DFT results

| compound | symmetry | theory | result |
|---|---|---|---|
| TlBiCdF6 | P-31c, #163 | DFT-r2SCAN | occupation n_6s per Tl atom 2.0; occupied Tl 6s band center relative to the valence band maximum -1.97 eV; occupation n_6p per Tl atom 0.3; occupied Tl 6p band center relative to the valence band maximum -3.01 eV; occupation n_6s per Bi atom 1.9; occupied Bi 6s band center relative to the valence band maximum -7.61 eV |
| Rb3Pb2CeSe6 | C2/m, #12 | r2SCAN+rVV10 | occupation n_4f per Ce atom 1.0; occupied Ce 4f band centre relative to E_F -0.79 eV; occupation n_4p per Se atom 4.7; occupied Se 4p band centre relative to E_F -1.51 eV |
| ScTi2Cu4 | I4/mmm, #139 | DFT-r2SCAN | occupation n_3d per Sc atom 2.1; occupied Sc 3d band centre relative to E_F -2.13 eV; occupation n_3d per Ti atom 3.0; occupied Ti 3d band centre relative to E_F -1.39 eV; occupation n_3d per Cu atom 9.7; occupied Cu 3d band centre relative to E_F -3.36 eV |
| ScNi3CuB | P6/mmm, #191 | DFT-r2SCAN | occupation n_2p per B atom 2.8; occupied B 2p band centre relative to E_F -4.73 eV |
| Ce2Tc2Ge2C | C2/m, #12 | DFT-r2SCAN | occupation n_5d per Ce atom 2.1; occupation n_4f per Ce atom 1.1; occupied Ce 4f band centre relative to E_F -0.34 eV; occupation n_4d per Tc atom 6.1; occupied Tc 4d band centre relative to E_F -2.44 eV; occupation n_4s per Ge atom 1.3 |
| Zr4InC3 | P63/mmc | DFT-r2SCAN | occupation n_4d per Zr atom 2.8; occupation n_5s per In atom 1.2; occupied In 5s band centre relative to E_F -5.20 eV; occupation n_5p per In atom 2.2; occupied In 5p band centre relative to E_F -2.19 eV; occupation n_2p per C atom 3.3 |
| La2AlRhO6 | Fm-3m, #225 | DFT-r2SCAN | occupation n_4d per Rh atom 7.2; occupied Rh 4d band center relative to the valence band maximum -2.86 eV; occupation n_2p per O atom 5.0; occupied O 2p band center relative to the valence band maximum -4.03 eV |
| Cu3AsSe4 | Pmn21, #31 | DFT-r2SCAN | occupation n_3d per Cu atom 9.7; occupied Cu 3d band centre relative to E_F -2.42 eV; occupation n_4s per As atom 1.7; occupied As 4s band centre relative to E_F -12.64 eV; occupation n_4p per As atom 2.9; occupation n_4p per Se atom 4.6 |
| CsRb3Cd2Pb2 | Pm | DFT-r2SCAN | occupation n_5p per Cs atom 6.0; occupied Cs 5p band center relative to the valence band maximum -10.12 eV; occupation n_4p per Rb atom 6.0; occupied Rb 4p band center relative to the valence band maximum -12.76 eV; occupation n_4d per Cd atom 10; occupied Cd 4d band center relative to the valence band maximum -8.85 eV |
| SrLaNiRuO6 | Pc, #7 | r2SCAN+U | occupation n_5d per La atom 1.1; occupied La 5d band center relative to the valence band maximum -3.23 eV; occupation n_4f per La atom 0.2; occupied La 4f band center relative to the valence band maximum -2.23 eV; occupation n_3d per Ni atom 8.2; occupied Ni 3d band center relative to the valence band maximum -3.03 eV |
| YScC | P21/m, #11 | r2SCAN+rVV10 | occupation n_4d per Y atom 1.9; occupation n_3d per Sc atom 1.6; occupied Sc 3d band centre relative to E_F -1.85 eV; occupation n_2p per C atom 3.5; occupied C 2p band centre relative to E_F -2.23 eV |
| Ni5As | C2/m | DFT-r2SCAN | occupation n_3d per Ni atom 8.9; occupied Ni 3d band centre relative to E_F -2.11 eV; occupation n_4s per As atom 1.7; occupied As 4s band centre relative to E_F -12.82 eV; occupation n_4p per As atom 3.8; occupied As 4p band centre relative to E_F -5.85 eV |